First-principles data

compound, symmetry, case, functional, remark, RMS atomic displacement from lattice sites [Å], "max. principal strain vs. ideal crystal of equal volume, any cell, ±2 % points [%]"
cubic Al2La, Fd-3m, "La randomly substituted for Al, 9% of Al sites, equivalent to 5.9 per 100 total lattice sites", GGA-PBEsol, from only two cells, 0.15, 0.5